At the r2SCAN level, Zr3MnIr2 in Cmmm shows a magnetic moment at the Mn site of 3.37 μB.
According to r2SCAN, GdPd₂Ge in Pnma has a magnetic moment at the Gd site of 7.08 μB.
At the r2SCAN level, K₂PdPuO₆ in I4/mmm shows a magnetic moment at the Pd site of 0.42 μB.
At the r²SCAN+rVV10 level, Rb₂U₂ZrSe₆ in C2/m shows a magnetic moment at the U site of 2.51 μB and a magnetic moment at the Zr site of 0.24 μB.
At the r²SCAN+rVV10 level, KUH₂Cl₈ in P1̄ shows a magnetic moment at the U site of 1.08 μB.
According to r2SCAN, KCuUS3 in Cmcm has a magnetic moment at the Cu site of -0.05 μB and a magnetic moment at the U site of 1.94 μB.
At the r²SCAN+rVV10 level, NiMnTe2 in P21/c shows a magnetic moment at the Ni site of -0.39 μB and a magnetic moment at the Mn site of 3.84 μB.
According to r²SCAN+rVV10, LiSrPuCl₆ in P3̄1c has a magnetic moment at the Pu site of 4.71 μB.
According to r²SCAN+U, NaCaUBr6 in P-31c has a magnetic moment at the U site of 2.79 μB.
At the r²SCAN+rVV10 level, SrEuBr2F2 in P4mm shows a magnetic moment at the Eu site of 6.77 μB.
At the r2SCAN level, CuMnNp₂O₈ in Cmmm shows a magnetic moment at the Cu site of -0.62 μB, a magnetic moment at the Mn site of 3.18 μB and a magnetic moment at the Np site of 1.38 μB.